Q: What does DFT-r2SCAN give for AgPt2Zr (space group No. 123)?
A: The Zr 4d PDOS at EF (states/eV/Zr atom) is 0.39, the Pt 5d PDOS at EF (states/eV/Pt atom) is 0.12 and the Ag 4d PDOS at EF (states/eV/Ag atom) is 0.018.